(10-10)-oriented AlCo3Sc2 surface [P6_3/mmc], 13.0 Å thick / HSE06 / mean density of states in a window of roughly ±0.2 eV centred on E_F 0.344 states/eV per atom / spin polarisation in the vicinity of the Fermi level 8.46 % / largest local spin magnetic moment μ_spin 1.883 μ_B
Ag4MgCa [F-43m], Cd_Mg, on 1 of 4 sublattice sites / r2SCAN+D3(BJ) (remark: doubtful: it includes the strain energy of another functional's geometry) / substitution energy E_sub 0.0 eV
gamma-GaSe [R3m], Re_Ga (site 2 of 2), with 12.5% rhenium / r2SCAN+rVV10 (remark: doubtful: the moment doesn't fit the electron count, so bands are partly filled on this k-mesh) / total spin magnetic moment of the cell 1.125 μ_B / largest local spin magnetic moment μ_spin 0.671 μ_B
BiFr2F6, film, in (10-11) orientation,, thickness ≈ 8 Å, indices referred to the ordered cell, Br substituted for the outermost F / HISS (remark: doubtful) / WF 6.8 eV
(110)-oriented PdIr4Sc5 surface [P4/mmm], 6.7 Å thick / HSE06 / mean density of states in a window of roughly ±0.2 eV centred on E_F 0.381 states/eV per atom
Ni2PdPt [R3m] / SevenNet-0 (machine-learned potential) / lowest optical phonon frequency at Γ (imaginary shown as negative) 52.83 cm⁻¹
VW3S4Se4 [P3m1], neutral Vac_Se (site 3 of 4), 36-site supercell, all Δμ = 0 relative to the elemental phases / r2SCAN+D3(BJ) / energy of formation 2.9 eV
RaF2 [Fm-3m] / HISS / arithmetic mean of the Voigt and Reuss shear moduli 23.57 GPa / E_VRH 61.97 GPa / elastic constant C11 85.07 GPa / elastic constant C12 41.05 GPa / elastic constant C44 24.67 GPa / Hill-averaged Poisson ratio 0.315
CuIrMo6 [Pm-3] / HISS / mean density of states in a window of roughly ±0.4 eV centred on E_F 0.836 states/eV per atom
Ti3Hf5C8 [Cm] / HISS / mean density of states in a window of roughly ±0.4 eV centred on E_F 0.089 states/eV per atom
Pt6Ba2SiAs [R-3m] / r²SCAN / formation enthalpy -0.8 eV per atom
GaIn2Sb3 [C2/m] / GGA-PBEsol / minimum interatomic distance 2.873 angstrom
RhKSeS [C2/m] / PET-OMat-S (machine-learned potential) / formation enthalpy -0.7 eV per atom
Zn3Hg2Se5 [Cm], Ga_Zn (site 1 of 3), on 1 of 9 sublattice sites / PET-OMat-S (machine-learned potential) / substitution energy E_sub 0.6 eV
Ga3Zn3V [R-3m], Ni_Zn, on 1 of 12 sublattice sites / GGA-PBEsol / mean density of states in a window of roughly ±0.4 eV centred on E_F 0.279 states/eV per atom
ScTiAg4 [P4/mmm] / GGA-PBEsol / lowest optical phonon frequency at Γ (imaginary shown as negative) 86.89 cm⁻¹
Pt5PdCu4 [P4/mmm], (110) surface, 7.7 Å film / r2SCAN+SOC / WF 5.2 eV
Cr2NbBa3O9 [P-3m1], neutral V_Cr, 30-site supercell, all Δμ = 0 relative to the elemental phases / GGA-PBEsol / energy of formation 4.7 eV
AlIn6ScN8 [C2/m], neutral V_In (site 2 of 3), 32-atom host supercell / GGA-PBEsol (remark: doubtful: the moment doesn't fit the electron count, so bands are partly filled on this k-mesh) / total spin magnetic moment of the cell 2.227 μ_B / largest local spin magnetic moment μ_spin 0.275 μ_B
CoAuS2 [P6_3/mmc] / DD-RSH-CAM / calculated width of the largest electronic gap close to E_F 1.710 eV / calculated HOMO-LUMO gap 1.710 eV
InZn2AgSr [Imm2] / optB86b-vdW / mean density of states in a window of roughly ±0.2 eV centred on E_F 0.529 states/eV per atom
(010)-oriented AlMnSi surface [Pnma], 6.0 Å thick / GGA-PBEsol / WF 4.4 eV
BaSb2O4 [C2/m] / DD-PBE0 / calculated band-gap energy 4.7 eV
InAl3Au4Ti4 [Imm2] / SG4 (remark: doubtful: the average over energy may be far from the value at the Fermi level itself, and can even change the other way) / mean density of states in a window of roughly ±0.4 eV centred on E_F 0.853 states/eV per atom